First-principles data

* gaseous MeCH=NH, name: ethanimine: binary-encounter-Bethe (BEB) theory on G0W0 levels//ωB97X-D3(BJ) (remark: not checked against measurements) total electron-impact ionization cross section at 12 eV 0.178 Å², total electron-impact ionization cross section at 15 eV 0.804 Å², total electron-impact ionization cross section at 20 eV 2.42 Å², total electron-impact ionization cross section at 30 eV 4.94 Å², total electron-impact ionization cross section at 50 eV 7.11 Å², total electron-impact ionization cross section at 70 eV 7.63 Å²
* gaseous InH(OH)2, name: hydridodihydroxoindium: binary-encounter-Bethe (BEB) theory on G0W0 levels//ωB97X-D3(BJ) (remark: not checked against measurements) total electron-impact ionization cross section at 12 eV 0.167 Å², total electron-impact ionization cross section at 15 eV 1.07 Å², total electron-impact ionization cross section at 20 eV 2.79 Å², total electron-impact ionization cross section at 30 eV 5.26 Å², total electron-impact ionization cross section at 50 eV 7.83 Å², total electron-impact ionization cross section at 70 eV 8.66 Å²
* gaseous AlCl3(PMe3), name: trichloro(trimethylphosphine)aluminium: binary-encounter-Bethe (BEB) theory on G0W0 levels//ωB97X-D3(BJ) (remark: not checked against measurements) total electron-impact ionization cross section at 12 eV 0.634 Å², total electron-impact ionization cross section at 15 eV 3.74 Å², total electron-impact ionization cross section at 20 eV 10.0 Å², total electron-impact ionization cross section at 30 eV 18.6 Å², total electron-impact ionization cross section at 50 eV 25.1 Å², total electron-impact ionization cross section at 70 eV 25.9 Å²
* gaseous GeF2(NH2)2, name: diaminodifluorogermane: binary-encounter-Bethe (BEB) theory on G0W0 levels//ωB97X-D3(BJ) (remark: not checked against measurements) total electron-impact ionization cross section at 12 eV 0.129 Å², total electron-impact ionization cross section at 15 eV 0.692 Å², total electron-impact ionization cross section at 20 eV 2.51 Å², total electron-impact ionization cross section at 30 eV 5.75 Å², total electron-impact ionization cross section at 50 eV 8.92 Å², total electron-impact ionization cross section at 70 eV 9.98 Å²
* gaseous CH2=CMeCOOMe, name: methyl methacrylate: binary-encounter-Bethe (BEB) theory on G0W0 levels//ωB97X-D3(BJ) (remark: not checked against measurements) total electron-impact ionization cross section at 12 eV 0.364 Å², total electron-impact ionization cross section at 15 eV 1.49 Å², total electron-impact ionization cross section at 20 eV 4.66 Å², total electron-impact ionization cross section at 30 eV 9.74 Å², total electron-impact ionization cross section at 50 eV 14.3 Å², total electron-impact ionization cross section at 70 eV 15.5 Å²
* gaseous WSF4, name: tetrafluorosulfidotungsten: binary-encounter-Bethe (BEB) theory on G0W0 levels//ωB97X-D3(BJ) (remark: not checked against measurements) total electron-impact ionization cross section at 12 eV 0.0265 Å², total electron-impact ionization cross section at 15 eV 0.655 Å², total electron-impact ionization cross section at 20 eV 2.71 Å², total electron-impact ionization cross section at 30 eV 6.49 Å², total electron-impact ionization cross section at 50 eV 10.1 Å², total electron-impact ionization cross section at 70 eV 11.4 Å²
* gaseous B(CH2SiMe3)Cl2, name: dichloro(trimethylsilylmethyl)borane: binary-encounter-Bethe (BEB) theory on G0W0 levels//ωB97X-D3(BJ) (remark: not checked against measurements) total electron-impact ionization cross section at 12 eV 0.428 Å², total electron-impact ionization cross section at 15 eV 2.95 Å², total electron-impact ionization cross section at 20 eV 8.95 Å², total electron-impact ionization cross section at 30 eV 17.2 Å², total electron-impact ionization cross section at 50 eV 23.4 Å², total electron-impact ionization cross section at 70 eV 24.4 Å²
* gaseous NiCl(OH), name: chloro(hydroxo)nickel: binary-encounter-Bethe (BEB) theory on G0W0 levels//ωB97X-D3(BJ) (remark: not checked against measurements) total electron-impact ionization cross section at 12 eV 0.0826 Å², total electron-impact ionization cross section at 15 eV 1.01 Å², total electron-impact ionization cross section at 20 eV 2.67 Å², total electron-impact ionization cross section at 30 eV 5.06 Å², total electron-impact ionization cross section at 50 eV 7.37 Å², total electron-impact ionization cross section at 70 eV 8.15 Å²
* gaseous WF6(NMe3), name: hexafluoro(trimethylamine)tungsten: binary-encounter-Bethe (BEB) theory on G0W0 levels//ωB97X-D3(BJ) (remark: not checked against measurements) total electron-impact ionization cross section at 12 eV 0.0254 Å², total electron-impact ionization cross section at 15 eV 0.569 Å², total electron-impact ionization cross section at 20 eV 4.23 Å², total electron-impact ionization cross section at 30 eV 11.2 Å², total electron-impact ionization cross section at 50 eV 18.2 Å², total electron-impact ionization cross section at 70 eV 20.8 Å²
* gaseous OBr2, name: oxygen dibromide: binary-encounter-Bethe (BEB) theory on G0W0 levels//ωB97X-D3(BJ) (remark: not checked against measurements) total electron-impact ionization cross section at 12 eV 0.369 Å², total electron-impact ionization cross section at 15 eV 1.73 Å², total electron-impact ionization cross section at 20 eV 4.03 Å², total electron-impact ionization cross section at 30 eV 7.00 Å², total electron-impact ionization cross section at 50 eV 9.32 Å², total electron-impact ionization cross section at 70 eV 9.71 Å²
* gaseous GaH2(OMe), name: dihydrido(methoxo)gallium: binary-encounter-Bethe (BEB) theory on G0W0 levels//ωB97X-D3(BJ) (remark: not checked against measurements) total electron-impact ionization cross section at 12 eV 0.251 Å², total electron-impact ionization cross section at 15 eV 1.10 Å², total electron-impact ionization cross section at 20 eV 2.98 Å², total electron-impact ionization cross section at 30 eV 5.67 Å², total electron-impact ionization cross section at 50 eV 8.06 Å², total electron-impact ionization cross section at 70 eV 8.69 Å²
* gaseous InBr3(NCMe), name: (acetonitrile)tribromoindium: binary-encounter-Bethe (BEB) theory on G0W0 levels//ωB97X-D3(BJ) (remark: not checked against measurements) total electron-impact ionization cross section at 12 eV 1.88 Å², total electron-impact ionization cross section at 15 eV 5.57 Å², total electron-impact ionization cross section at 20 eV 10.9 Å², total electron-impact ionization cross section at 30 eV 17.8 Å², total electron-impact ionization cross section at 50 eV 22.9 Å², total electron-impact ionization cross section at 70 eV 23.5 Å²